Crystal & Method & Remark & Result \\
\hline
amorphous silicon boron oxynitride (Si0.82B0.18O1.141N0.513) & r²SCAN+rVV10 & a learned potential made the glass & harmonic lattice specific heat CV at 100 K 0.230 J g⁻¹ K⁻¹; harmonic lattice specific heat CV at 150 K 0.383 J g⁻¹ K⁻¹; harmonic lattice specific heat CV at 200 K 0.519 J g⁻¹ K⁻¹; harmonic lattice specific heat CV at 250 K 0.637 J g⁻¹ K⁻¹; harmonic lattice specific heat CV at room temperature 0.738 J g⁻¹ K⁻¹; harmonic lattice specific heat CV at 400 K 0.893 J g⁻¹ K⁻¹ \\
amorphous Ge0.32Se0.28Te0.28As0.12 & r²SCAN+rVV10 & a learned potential made the glass; this method failed its lab check; its conductivities tend to be low & thermal conductivity (Allen-Feldman, 100 K) 0.131 W/(m K); thermal conductivity (Allen-Feldman, 150 K) 0.138 W/(m K); thermal conductivity (Allen-Feldman, 200 K) 0.141 W/(m K); thermal conductivity (Allen-Feldman, 250 K) 0.142 W/(m K); thermal conductivity (Allen-Feldman, 400 K) 0.144 W/(m K); thermal conductivity (Allen-Feldman, 500 K) 0.144 W/(m K) \\
amorphous Si0.8Ca0.2O1.8 & r²SCAN+rVV10 & a learned potential made the glass; this method failed its lab check; its conductivities tend to be low & thermal conductivity (Allen-Feldman, 600 K) 1.01 W/(m K) \\
amorphous C-Si-N (34 at.% Si and 31 at.% N, balance C, 2.934 g/cm3) & r²SCAN+rVV10 & a learned potential made the glass & Young's modulus E 273.495 GPa; average coordination number Z 3.479; mean bond length 1.720 angstrom; formation energy -0.334 eV/atom; mean normal stress (positive in compression) 0.214 GPa \\
amorphous Zr0.57Mg0.29La0.14O1.64 & r²SCAN+rVV10 & a learned potential made the glass; this method failed its lab check; its conductivities tend to be low & Allen-Feldman thermal conductivity at room temperature 0.960 W/(m K); Dth at room temperature 0.388 mm²/s \\
non-crystalline SiAlCaO$_{x}$N$_{y}$ (Si:Al:Ca = 58:35:7, O:N = 86:14) & r²SCAN+rVV10 & a learned potential made the glass & density 2.627 g/cm³; Young's modulus E 100.799 GPa; average coordination number of the cations 4.273; mean bond length 1.792 angstrom; formation energy -2.773 eV/atom \\
amorphous Si63Ba37 oxide & r²SCAN+rVV10 & a learned potential made the glass & harmonic lattice specific heat CV at 500 K 0.577 J g⁻¹ K⁻¹; harmonic lattice specific heat CV at 600 K 0.607 J g⁻¹ K⁻¹ \\
amorphous S0.55Te0.38Ge0.07 & r²SCAN+rVV10 & a learned potential made the glass & density 3.96 g/cm³ \\
amorphous Nb0.78Ga0.15Ti0.07O2.32 & r²SCAN+rVV10 & a learned potential made the glass; the cells have voids & density 4.34 g/cm³ \\
Co-Fe-Hf glass (40 at.% Fe and 20 at.% Hf, balance Co) & r²SCAN & a learned potential made the glass; some cells are partly ordered; this method failed its lab check & phonon contribution to the thermal conductivity at room temperature 0.57 W/(m K) \\
amorphous AlLaOx (Al:La = 77:23) & r²SCAN+rVV10 & a learned potential made the glass & harmonic lattice specific heat CV at 100 K 0.200 J g⁻¹ K⁻¹; harmonic lattice specific heat CV at 150 K 0.318 J g⁻¹ K⁻¹; harmonic lattice specific heat CV at 200 K 0.417 J g⁻¹ K⁻¹; harmonic lattice specific heat CV at 250 K 0.496 J g⁻¹ K⁻¹; harmonic lattice specific heat CV at room temperature 0.559 J g⁻¹ K⁻¹; harmonic lattice specific heat CV at 400 K 0.643 J g⁻¹ K⁻¹ \\
amorphous W0.49Ni0.3N0.21 & r²SCAN & a learned potential made the glass; this method failed its lab check & thermal conductivity (electron + phonon) at 600 K 8.69 W/(m K) \\